DFT results

With DFT-PBEsol, we obtain for a carbon atom occupying a nitrogen lattice site (C_N) (next to 1 Hf and 5 Zr) in tetragonal NbZr3Hf2N6 [P4mm] (16.7% C) a DOS within ~0.4 eV of EF of 0.291 states/eV per atom.

With HISS, we obtain for a neutral Pb-on-Fe antisite in Ba3Fe2PbO9 [P-3m1] (30-atom cell) a net spin magnetisation per cell of 12 Bohr magnetons and a largest local spin magnetic moment μ_spin of 3.861 Bohr magnetons.